Simulation summary

[r²SCAN+rVV10] rearranged form of fluorinated α-Al2O3(1-102), with terminal F and bridging F, after adsorbing 4.9 HF per nm², surface unit cell of 1.22 nm² (remark: a rebuilt layer, which a real surface needn't reach; from a provisional projection): mean ICOHP per H-O bond, added H with 1 O neighbors = -9.16 eV, mean H-O bond order (ICOBI) for added H bonded to 1 O = 0.76
[r²SCAN+rVV10] restructured clean m-ZrO2(001) after adsorption of 5.6 HCl molecules per nm², surface unit cell of 1.07 nm² (remark: a rebuilt layer, which a real surface needn't reach; from a provisional projection): mean ICOHP per H-O bond, added H with 1 O neighbors = -9.06 eV, mean H-O bond order (ICOBI) for added H bonded to 1 O = 0.74